At the DFT (PBEsol) level, Ti$_2$Nb$_2$CrN$_5$ in R3m shows a ρ of 6.974 g/cm³, a ⟨d$_{NN}$⟩ of 2.106 Å, a lattice parameter along the a axis of 3.008 Å and a unit-cell parameter c of 73.59 Å.
At the HSE06 hybrid DFT level, AgNa4Cl5 in Immm shows a ρ of 2.789 g/cm³, a ⟨d$_{NN}$⟩ of 2.814 Å, a lattice parameter along the a axis of 3.999 Å, a b of 5.639 Å, a unit-cell parameter c of 19.91 Å and a mean Ag-site bond distance (CN = 6) of 2.814 Å.
At the r2SCAN meta-GGA level, ordered AlSb$_{0.25}$As$_{0.75}$ in Amm2 shows a ρ of 3.856 g/cm³, a ⟨d$_{NN}$⟩ of 2.486 Å, a lattice parameter along the a axis of 4.103 Å, a b of 8.214 Å, a unit-cell parameter c of 11.62 Å and a mean Sb-site bond distance (CN = 4) of 2.603 Å.
According to r2SCAN meta-GGA, K$_2$FeSe$_2$ in Ibam has a ρ of 3.346 g/cm³, a ⟨d$_{NN}$⟩ of 2.806 Å, a lattice parameter along the a axis of 7.066 Å, a b of 13.23 Å, a unit-cell parameter c of 6.199 Å and a mean Fe-site bond distance (CN = 4) of 2.475 Å.
At the r2SCAN meta-GGA level, HfTeF$_2$ in Pmmn shows a ρ of 9.358 g/cm³, a ⟨d$_{NN}$⟩ of 2.474 Å, a lattice parameter along the a axis of 3.833 Å, a b of 5.258 Å, a unit-cell parameter c of 6.059 Å and a mean Hf-site bond distance (CN = 6) of 2.311 Å.
At the r2SCAN meta-GGA level, Ti$_3$PtAu$_2$ in P4/mmm shows a ρ of 12.07 g/cm³, a ⟨d$_{NN}$⟩ of 2.779 Å, a lattice parameter along the a axis of 3.291 Å, a unit-cell parameter c of 9.309 Å and a mean first-shell distance at the Ti site of 2.936 Å.
According to r2SCAN meta-GGA, SrAu$_2$P$_2$ in I4/mmm has a ρ of 8.996 g/cm³, a ⟨d$_{NN}$⟩ of 2.614 Å, a lattice parameter along the a axis of 4.493 Å, a unit-cell parameter c of 9.939 Å and a mean Au-site bond distance (CN = 4) of 2.632 Å.
At the DFT (PBEsol) level, Pt3Ni2Al in Cmmm shows a ρ of 15.28 g/cm³, a ⟨d$_{NN}$⟩ of 2.589 Å, a lattice parameter along the a axis of 3.858 Å, a b of 11.59 Å, a unit-cell parameter c of 7.094 Å and a mean Ni-site bond distance (CN = 12) of 2.653 Å.
At the r2SCAN+D3(BJ) level, NbTe$_3$ in P2$_1$/m shows a ρ of 7.263 g/cm³, a ⟨d$_{NN}$⟩ of 2.847 Å, a lattice parameter along the a axis of 5.906 Å, a b of 3.703 Å, a unit-cell parameter c of 10.08 Å and an angle between the a and c axes of the conventional cell of 99.17 degrees.
At the r2SCAN meta-GGA level, Hf4Nb3C6 in R-3m shows a ρ of 9.912 g/cm³, a ⟨d$_{NN}$⟩ of 2.191 Å, a lattice parameter along the a axis of 3.289 Å, a unit-cell parameter c of 57.13 Å and a mean first-shell distance at the Hf site of 2.154 Å.
According to r2SCAN meta-GGA, In$_5$NP$_2$As$_2$ in R3m has a ρ of 5.385 g/cm³, a ⟨d$_{NN}$⟩ of 2.461 Å, a lattice parameter along the a axis of 4.111 Å, a unit-cell parameter c of 50.56 Å and a mean first-shell distance at the In site of 2.515 Å.
At the r2SCAN meta-GGA level, UCo$_2$Ni$_2$In in P$\bar{4}$m2 shows a ρ of 11.82 g/cm³, a ⟨d$_{NN}$⟩ of 2.561 Å, a lattice parameter along the a axis of 4.889 Å and a unit-cell parameter c of 6.912 Å.